First-principles data

| Formula | Space group | Method | G-modulus [GPa] | Young modulus [GPa] |
|---|---|---|---|---|
| Al2CdSb4Sn | I-4 | r2SCAN+rVV10 | 26 | 66 |
| Ca3O4Y | P-31m | DFT-r2SCAN | 56 | 137 |
| Rb2Sn2O3 | Pnma | DFT-r2SCAN | 9 | 23 |
| N15Ta5Ti8 | P-1 | DFT-r2SCAN | 182 | 451 |
| MoNa2O6Ti | R3 | r2SCAN+U | 28 | 78 |
| N2Sc2Ti | P-3m1 | r2SCAN+D4 | 74 | 190 |
| C4MoTi3 | R-3m | DFT-r2SCAN | 207 | 502 |
| B12Ru5Tc | P-62m | DFT-PBEsol | 211 | 519 |
| TeW | P6_3/m | r2SCAN+rVV10 | 13 | 34 |
| N7Ti8 | Fm-3m | DFT-r2SCAN | 151 | 381 |
| As2Mn | I2_12_12_1 | DFT-r2SCAN | 15 | 41 |
| MgGe2B12 | C2/m | r2SCAN+rVV10 | 140 | 329 |
| MgSe4SnTl2 | I-42m | r2SCAN+rVV10 | 16 | 41 |
| S2TeZn3 | Cmc2_1 | r2SCAN+rVV10 | 31 | 81 |
| AlLa3O | Pm-3m | DFT-r2SCAN | 41 | 103 |
| Sb2Tb | Cmce | r2SCAN+rVV10 | 37 | 93 |
| As2BaGe | I-42d | DFT-r2SCAN | 20 | 53 |
| InSnTe2 | P4/mmm | r2SCAN+rVV10 | 19 | 50 |
| AsCsInSb3 | Pnma | DFT-r2SCAN | 15 | 37 |
| Se9Sn2Sr4 | Pbam | r2SCAN+rVV10 | 24 | 59 |
| ScSe | P6_3/mmc | DFT-PBEsol | 54 | 134 |
| CaGe | Cmcm | DFT-r2SCAN | 38 | 92 |
| RbLi2I3 | Imm2 | r2SCAN+rVV10 | 5 | 13 |
| Sr2Sb2O7 | Imma | DFT-r2SCAN | 89 | 222 |
| NbRuSi | P-62m | DFT-r2SCAN | 111 | 289 |
| PtS | P42/mmc | r2SCAN+rVV10 | 34 | 95 |
| S4Sc6Se | C2/m | DFT-PBEsol | 50 | 127 |
| Li4SiB2 | P-6m2 | DFT-r2SCAN | 21 | 51 |
| B10Be2ScZr5 | Amm2 | DFT-r2SCAN | 210 | 474 |
| TlNi3ScHf3Te8 | Cm | DFT-r2SCAN | 14 | 34 |
| Al4Ba4Ge3Si | P-6m2 | r2SCAN+rVV10 | 40 | 94 |
| PdPtS2 | Pmna | DFT-r2SCAN | 29 | 80 |